Computed values

formula & symmetry & case & theory & remark & result \\
\hline
W$_{5}$Nb & No. 65 & - & DFT (PBE) & without LO-TO splitting & highest zone-center phonon 224 cm⁻¹ \\
HfCrN$_{2}$ & No. 187 & - & PET-OMat-S (machine-learned potential) & - & bulk modulus 287 GPa \\
WMo$_{3}$S$_{4}$Se$_{4}$ & No. 8 & +4.5% uniaxial strain along [001] & PBE+D3(BJ) & - & electron effective mass 0.69 electron masses \\
ordered In$_{0.5}$Ga$_{0.5}$N & No. 115 & - & DFT (PBE) & - & volume 14 Å³ per atom \\
ordered Hg$_{0.25}$Cd$_{0.75}$S & No. 156 & - & HSE06@PBE & - & computed band gap 1.4 eV \\
Re2MoO9 & Cmmm & - & DFT (PBEsol) & - & volume 15 Å³ per atom \\
CdZnO2 & R3m & - & HSE03 & - & computed smallest direct gap 1.173 eV \\
GeMoCS & No. 187 & - & PW91 & - & density of states within about 0.2 eV of the Fermi level 0.545 states/eV per atom \\
BaPCl & Cc & -1% biaxial strain in the (001) plane & DFT (PBEsol) & - & volume 29 Å³ per atom \\
CoPtAl2 & Fm-3m & - & DFT (PBE) & - & lowest optical phonon at the zone centre (negative if imaginary) 161.4 cm⁻¹ \\
InGa3Al2Sb6 & P3m1 & - & DFT (PBE) & - & formation energy -0.1 eV per atom \\
Ge5SiN8 & Pm & at 10 GPa & DFT (PBE) & - & volume 12 Å³ per atom \\